Simulation summary

diamond cubic Si (space group Fd-3m), C on Si's site next to interstitial Cr, charge 0, spin 2, about Cs symmetry, nucleus: Si with 4 Si at 2.31 to 2.39 Å and 1 Cr at 2.57 Å, 2.57 Å from the atom with the most spin by PBEsol on HSE06 geometries (remark: the isotropic part lacks core polarization) -> A$_{iso}$(²⁹Si) 5.97 MHz, anisotropic ²⁹Si hyperfine constant b (A∥ = a + 2b) 0.42 MHz